With r²SCAN+rVV10, we obtain for AlN in the flat-layer P6_3/mmc-type hexagonal structure (planarity imposed), with Zn on 12.5% and Ti on 12.5% of cation sites (stress-free, Al$_{36}$Zn$_{6}$Ti$_{6}$N$_{48}$ SQS supercell, one configuration) an effective coordination of Al atoms of 4.5, a d$_{mean}$(Al), bond length of 1.946 Å, an effective coordination of Ti atoms of 4.6, a d$_{mean}$(Ti), bond length of 1.977 Å, an effective coordination of Zn atoms of 4.7 and a d$_{mean}$(Zn), bond length of 2.069 Å.

Calculations on wurtzite-structure AlN containing 8.33 at.% magnesium and 8.33 at.% zirconium relative to total cations ((0001) epitaxial film, -2% biaxial strain, alloy modeled by one Al$_{40}$Mg$_{4}$Zr$_{4}$N$_{48}$ SQS) with r²SCAN+rVV10 yield an effective coordination of Al atoms of 4.0, a d$_{mean}$(Al), bond length of 1.879 Å, an effective coordination of Mg atoms of 4.0, a d$_{mean}$(Mg), bond length of 2.031 Å, an effective coordination of Zr atoms of 4.0 and a d$_{mean}$(Zr), bond length of 2.040 Å.

Calculations on wurtzite AlN with Ga on 4.17% of the cation sites and Y on 4.17% of the cation sites (stress-free, one quasi-random Al44Ga2Y2N48 cell) with r²SCAN+rVV10 yield an effective coordination of Al atoms of 4.0, a d$_{mean}$(Al), bond length of 1.894 Å, an effective coordination of Ga atoms of 4.0, a d$_{mean}$(Ga), bond length of 1.950 Å, an effective coordination of Y atoms of 4.0 and a d$_{mean}$(Y), bond length of 2.176 Å.

With r²SCAN+rVV10, we obtain for HfO$_{2}$:Al (Pca2₁, 6.25% cation-site substitution, 1.56% of O sites vacant for charge balance) ((001) epitaxial film, -3% biaxial strain, alloy modeled by one Hf$_{30}$Al$_{2}$O$_{63}$ SQS) an effective coordination of Al atoms of 5.4, a d$_{mean}$(Al), bond length of 1.910 Å, an effective coordination of Hf atoms of 6.7, a d$_{mean}$(Hf), bond length of 2.103 Å, an effective coordination of O atoms of 3.4 and a d$_{mean}$(O), bond length of 2.088 Å.

Calculations on Pca21-phase Hf$_{0.5}$Zr$_{0.5}$O$_{2}$ doped with 6.25% Al and 6.25% Ga (cation-site basis) and containing 3.12% compensating O vacancies (O-site basis) (stress-free, Hf$_{14}$Zr$_{14}$Al$_{2}$Ga$_{2}$O$_{62}$ SQS supercell, one configuration) with r²SCAN+rVV10 (remark: the polar phase is strongly distorted) yield an effective coordination of Al atoms of 4.9, a d$_{mean}$(Al), bond length of 1.889 Å, an effective coordination of Hf atoms of 6.3, a d$_{mean}$(Hf), bond length of 2.114 Å, an effective coordination of Zr atoms of 6.4 and a d$_{mean}$(Zr), bond length of 2.127 Å.

With r²SCAN+rVV10, we obtain for t-phase (P42/nmc) Hf$_{0.5}$Zr$_{0.5}$O$_{2}$ with Al dopants on 6.25% of cation sites and both compensating (1.56%) and uncompensated (1.56%) vacancies on the O sublattice (stress-free, Hf$_{15}$Zr$_{15}$Al$_{2}$O$_{62}$ SQS supercell, one configuration) an effective coordination of Al atoms of 4.0, a d$_{mean}$(Al), bond length of 1.825 Å, an effective coordination of Hf atoms of 6.4, a d$_{mean}$(Hf), bond length of 2.126 Å, an effective coordination of Zr atoms of 6.4 and a d$_{mean}$(Zr), bond length of 2.149 Å.

Calculations on rock salt AlN with Y on 33.3% of the cation sites (stress-free, one quasi-random Al32Y16N48 cell) with r²SCAN+rVV10 yield an effective coordination of Al atoms of 4.7, a d$_{mean}$(Al), bond length of 2.006 Å, an effective coordination of Y atoms of 5.4, a d$_{mean}$(Y), bond length of 2.327 Å, an effective coordination of N atoms of 4.3 and a d$_{mean}$(N), bond length of 2.070 Å.

With r²SCAN+rVV10, we obtain for rock salt Al0.83Sc0.17N with compensating vacancies on 4.17% of the cation sites and compensating vacancies on 4.17% of the N sites (stress-free, one quasi-random Al38Sc8N46 cell) an effective coordination of Al atoms of 5.6, a d$_{mean}$(Al), bond length of 2.029 Å, an effective coordination of Sc atoms of 5.6, a d$_{mean}$(Sc), bond length of 2.133 Å, an effective coordination of N atoms of 5.6 and a d$_{mean}$(N), bond length of 2.044 Å.

Calculations on layered hexagonal (held flat) AlN with Ga on 50% of the cation sites (stress-free, one quasi-random Al24Ga24N48 cell) with r²SCAN+rVV10 yield an effective coordination of Al atoms of 4.2, a d$_{mean}$(Al), bond length of 1.935 Å, an effective coordination of Ga atoms of 4.0, a d$_{mean}$(Ga), bond length of 1.965 Å, an effective coordination of N atoms of 4.1 and a d$_{mean}$(N), bond length of 1.950 Å.

With r²SCAN+rVV10, we obtain for AlN in the flat-layer P6_3/mmc-type hexagonal structure (planarity imposed), with Mg on 25% and Hf on 25% of cation sites (stress-free, Al$_{24}$Mg$_{12}$Hf$_{12}$N$_{48}$ SQS supercell, one configuration) an effective coordination of Al atoms of 4.4, a d$_{mean}$(Al), bond length of 1.973 Å, an effective coordination of Mg atoms of 4.7, a d$_{mean}$(Mg), bond length of 2.122 Å, an effective coordination of Hf atoms of 4.7 and a d$_{mean}$(Hf), bond length of 2.090 Å.

Calculations on t-Hf$_{0.5}$Zr$_{0.5}$O$_{2}$:Al (P42/nmc) with 6.25% Al on the cation sublattice and 1.56% charge-compensating V_O on the O sublattice (lattice-matched to the polar phase's (111) plane under +3% biaxial strain, own minimum-energy orientation, cation disorder from a single Hf$_{15}$Zr$_{15}$Al$_{2}$O$_{63}$ SQS) with r²SCAN+rVV10 (remark: the tetragonal cell is distorted, and is tetragonal only on average) yield an effective coordination of Al atoms of 4.5, a d$_{mean}$(Al), bond length of 1.862 Å, an effective coordination of Hf atoms of 5.9, a d$_{mean}$(Hf), bond length of 2.098 Å, an effective coordination of Zr atoms of 6.7 and a d$_{mean}$(Zr), bond length of 2.159 Å.

With r²SCAN+rVV10, we obtain for yttrium-doped zinc blende Al$_{0.83}$Sc$_{0.17}$N, 16.7 at.% on the cation sublattice (stress-free, Al$_{32}$Sc$_{8}$Y$_{8}$N$_{48}$ SQS supercell, one configuration) an effective coordination of Al atoms of 4.0, a d$_{mean}$(Al), bond length of 1.919 Å, an effective coordination of Sc atoms of 4.0, a d$_{mean}$(Sc), bond length of 2.075 Å, an effective coordination of Y atoms of 4.0 and a d$_{mean}$(Y), bond length of 2.209 Å.

With r²SCAN+rVV10, we obtain for erbium-doped zinc blende AlN, 25 at.% on the cation sublattice (stress-free, Al$_{36}$Er$_{12}$N$_{48}$ SQS supercell, one configuration) an effective coordination of Al atoms of 4.0, a d$_{mean}$(Al), bond length of 1.915 Å, an effective coordination of Er atoms of 4.0, a d$_{mean}$(Er), bond length of 2.192 Å, an effective coordination of N atoms of 3.6 and a d$_{mean}$(N), bond length of 1.944 Å.

Calculations on tetragonal P42/nmc ZrO$_{2}$ co-doped with Al on 6.25% of cation sites and F on 3.12% of anion sites (stress-free, Zr$_{30}$Al$_{2}$O$_{62}$F$_{2}$ SQS supercell, one configuration) with r²SCAN+rVV10 yield an effective coordination of Al atoms of 4.5, a d$_{mean}$(Al), bond length of 1.850 Å, an effective coordination of Zr atoms of 6.5, a d$_{mean}$(Zr), bond length of 2.143 Å, an effective coordination of O atoms of 3.2 and a d$_{mean}$(O), bond length of 2.118 Å.

Calculations on vacancy-compensated Zn-doped wurtzite AlN (Zn on 6.25% of cation sites, vacancies on 2.08% of N sites) (stress-free, Al$_{45}$Zn$_{3}$N$_{47}$ SQS supercell, one configuration) with r²SCAN+rVV10 yield an effective coordination of Al atoms of 3.9, a d$_{mean}$(Al), bond length of 1.886 Å, an effective coordination of Zn atoms of 3.6, a d$_{mean}$(Zn), bond length of 1.994 Å, an effective coordination of N atoms of 4.0 and a d$_{mean}$(N), bond length of 1.890 Å.

Calculations on wurtzite AlN with La on 33.3% of the cation sites ((0001) film at -3% biaxial strain, one quasi-random Al32La16N48 cell) with r²SCAN+rVV10 yield an effective coordination of Al atoms of 3.9, a d$_{mean}$(Al), bond length of 1.909 Å, an effective coordination of La atoms of 4.0, a d$_{mean}$(La), bond length of 2.359 Å, an effective coordination of N atoms of 2.9 and a d$_{mean}$(N), bond length of 1.934 Å.

Calculations on zinc blende AlN with Sc on 29.2% of the cation sites (stress-free, one quasi-random Al34Sc14N48 cell) with r²SCAN+rVV10 yield an effective coordination of Al atoms of 4.0, a d$_{mean}$(Al), bond length of 1.910 Å, an effective coordination of Sc atoms of 4.0, a d$_{mean}$(Sc), bond length of 2.067 Å, an effective coordination of N atoms of 3.8 and a d$_{mean}$(N), bond length of 1.942 Å.

With r²SCAN+rVV10, we obtain for layered hexagonal (held flat) Al0.67Sc0.33N with Zn on 4.17% of the cation sites and Ti on 4.17% of the cation sites (stress-free, one quasi-random Al28Sc16Ti2Zn2N48 cell) an effective coordination of Al atoms of 4.5, a d$_{mean}$(Al), bond length of 1.975 Å, an effective coordination of Sc atoms of 4.8, a d$_{mean}$(Sc), bond length of 2.112 Å, an effective coordination of Ti atoms of 4.8 and a d$_{mean}$(Ti), bond length of 1.997 Å.

With r²SCAN+rVV10, we obtain for wurtzite AlN with Zn on 4.17% of the cation sites and Ta on 2.08% of the cation sites (stress-free, one quasi-random Al45Zn2TaN48 cell) an effective coordination of Al atoms of 4.0, a d$_{mean}$(Al), bond length of 1.889 Å, an effective coordination of Zn atoms of 4.0, a d$_{mean}$(Zn), bond length of 2.022 Å, an effective coordination of Ta atoms of 4.0 and a d$_{mean}$(Ta), bond length of 1.940 Å.

With r²SCAN+rVV10, we obtain for rutile TiO2 with 1 Al for Ti and 1 Ta for Ti in 8 formula units (lowest arrangement found, stress-free, space group Cm) (remark: not checked against measurements) an Al-site ECoN of 6, a Δr$_{max}$(Al) from the ideal site of 0.01 Å, an average bond length at the Ta sites of 1.975 Å, a d$_{min}$ of Ta bonds of 1.954 Å, a Ta-site ECoN of 6 and a Δr$_{max}$(Ta) from the ideal site of 0.04 Å.

With r²SCAN+rVV10, we obtain for monoclinic (P21/c) HfO2 with Al on 6.25% of the cation sites and F on 3.12% of the anion sites (stress-free, one quasi-random Hf30Al2O62F2 cell) an effective coordination of Al atoms of 5.6, a d$_{mean}$(Al), bond length of 1.935 Å, an effective coordination of Hf atoms of 6.6, a d$_{mean}$(Hf), bond length of 2.119 Å, an effective coordination of O atoms of 3.3 and a d$_{mean}$(O), bond length of 2.107 Å.

Calculations on wurtzite-structure AlN containing 8.33 at.% strontium and 8.33 at.% zirconium relative to total cations (stress-free, Al$_{40}$Sr$_{4}$Zr$_{4}$N$_{48}$ SQS supercell, one configuration) with r²SCAN+rVV10 yield an effective coordination of Al atoms of 3.9, a d$_{mean}$(Al), bond length of 1.906 Å, an effective coordination of Sr atoms of 4.1, a d$_{mean}$(Sr), bond length of 2.375 Å, an effective coordination of Zr atoms of 4.1 and a d$_{mean}$(Zr), bond length of 2.076 Å.

Calculations on ZrO$_{2}$:Al (Pca2₁, 6.25% cation-site substitution, 1.56% of O sites vacant for charge balance) ((111) epitaxial film, -1% biaxial strain, alloy modeled by one Zr$_{30}$Al$_{2}$O$_{63}$ SQS) with r²SCAN+rVV10 (remark: the polar phase is strongly distorted) yield an effective coordination of Al atoms of 4.9, a d$_{mean}$(Al), bond length of 1.879 Å, an effective coordination of Zr atoms of 6.5, a d$_{mean}$(Zr), bond length of 2.132 Å, an effective coordination of O atoms of 3.2 and a d$_{mean}$(O), bond length of 2.111 Å.

Calculations on cubic rocksalt (B1) AlN with calcium and hafnium substituting 12.5% and 12.5% of the cations, respectively (stress-free, Al$_{36}$Ca$_{6}$Hf$_{6}$N$_{48}$ SQS supercell, one configuration) with r²SCAN+rVV10 yield an effective coordination of Al atoms of 5.6, a d$_{mean}$(Al), bond length of 2.057 Å, an effective coordination of Hf atoms of 5.8, a d$_{mean}$(Hf), bond length of 2.161 Å, an effective coordination of Ca atoms of 5.8 and a d$_{mean}$(Ca), bond length of 2.268 Å.

With r²SCAN+rVV10, we obtain for AlN in the flat-layer P6_3/mmc-type hexagonal structure (planarity imposed), with Ca on 33.3% and Ta on 16.7% of cation sites (stress-free, Al$_{24}$Ca$_{16}$Ta$_{8}$N$_{48}$ SQS supercell, one configuration) an effective coordination of Al atoms of 4.0, a d$_{mean}$(Al), bond length of 1.960 Å, an effective coordination of Ta atoms of 4.6, a d$_{mean}$(Ta), bond length of 2.025 Å, an effective coordination of Ca atoms of 4.8 and a d$_{mean}$(Ca), bond length of 2.307 Å.

With r²SCAN+rVV10, we obtain for h-BN-like bulk Al$_{0.75}$Sc$_{0.25}$N (layers kept flat) with 12.5% of the cations replaced by Mg and 4.17% of the N atoms removed for charge compensation (stress-free, Al$_{30}$Sc$_{12}$Mg$_{6}$N$_{46}$ SQS supercell, one configuration) an effective coordination of Al atoms of 4.4, a d$_{mean}$(Al), bond length of 1.961 Å, an effective coordination of Mg atoms of 4.2, a d$_{mean}$(Mg), bond length of 2.060 Å, an effective coordination of Sc atoms of 4.6 and a d$_{mean}$(Sc), bond length of 2.106 Å.

With r²SCAN+rVV10, we obtain for antipolar orthorhombic Hf$_{0.5}$Zr$_{0.5}$O$_{2}$ (Pbca) with 12.5 cat.% Al, 6.25 cat.% Ge and charge-compensating oxygen vacancies (3.12% of O sites) (stress-free, Hf$_{13}$Zr$_{13}$Al$_{4}$Ge$_{2}$O$_{62}$ SQS supercell, one configuration) an effective coordination of Al atoms of 5.2, a d$_{mean}$(Al), bond length of 1.910 Å, an effective coordination of Hf atoms of 6.5, a d$_{mean}$(Hf), bond length of 2.124 Å, an effective coordination of Zr atoms of 6.5 and a d$_{mean}$(Zr), bond length of 2.132 Å.

Calculations on ZB AlN:Ca (Ca on 18.8% of cation sites, compensating V_N on 6.25% of N sites) (stress-free, Al$_{39}$Ca$_{9}$N$_{45}$ SQS supercell, one configuration) with r²SCAN+rVV10 yield an effective coordination of Al atoms of 3.8, a d$_{mean}$(Al), bond length of 1.891 Å, an effective coordination of Ca atoms of 3.5, a d$_{mean}$(Ca), bond length of 2.284 Å, an effective coordination of N atoms of 3.5 and a d$_{mean}$(N), bond length of 1.899 Å.

Calculations on w-Al$_{0.67}$Sc$_{0.33}$N:Y with Y at 8.33% of cation sites ((0001) epitaxial film, -2% biaxial strain, alloy modeled by one Al$_{28}$Sc$_{16}$Y$_{4}$N$_{48}$ SQS) with r²SCAN+rVV10 yield an effective coordination of Al atoms of 4.0, a d$_{mean}$(Al), bond length of 1.902 Å, an effective coordination of Sc atoms of 4.0, a d$_{mean}$(Sc), bond length of 2.071 Å, an effective coordination of Y atoms of 4.0 and a d$_{mean}$(Y), bond length of 2.198 Å.

Calculations on vacancy-compensated Ge-doped Al$_{0.75}$Sc$_{0.25}$N in the layered hexagonal phase, kept flat, with 18.8% Ge and 6.25% vacancies per cation site (stress-free, Al$_{24}$Sc$_{12}$Ge$_{9}$N$_{48}$ SQS supercell, one configuration) with r²SCAN+rVV10 yield an effective coordination of Al atoms of 4.3, a d$_{mean}$(Al), bond length of 1.951 Å, an effective coordination of Ge atoms of 4.1, a d$_{mean}$(Ge), bond length of 1.904 Å, an effective coordination of Sc atoms of 4.8 and a d$_{mean}$(Sc), bond length of 2.108 Å.

With r²SCAN+rVV10, we obtain for w-AlN:Sc with Sc at 16.7% of cation sites ((0001) epitaxial film, +3% biaxial strain, alloy modeled by one Al$_{40}$Sc$_{8}$N$_{48}$ SQS) an effective coordination of Al atoms of 4.0, a d$_{mean}$(Al), bond length of 1.922 Å, an effective coordination of Sc atoms of 4.1, a d$_{mean}$(Sc), bond length of 2.099 Å, an effective coordination of N atoms of 3.9 and a d$_{mean}$(N), bond length of 1.940 Å.

Calculations on La-substituted Al$_{0.75}$Sc$_{0.25}$N in the layered hexagonal phase, kept flat, with La at 16.7% cation-site occupancy (in-plane cell vectors of the wurtzite phase's (0001) plane scaled by 0% biaxial strain, one special quasi-random Al$_{28}$Sc$_{12}$La$_{8}$N$_{48}$ cell) with r²SCAN+rVV10 yield an effective coordination of Al atoms of 3.5, a d$_{mean}$(Al), bond length of 1.871 Å, an effective coordination of La atoms of 3.8, a d$_{mean}$(La), bond length of 2.310 Å, an effective coordination of Sc atoms of 4.0 and a d$_{mean}$(Sc), bond length of 2.068 Å.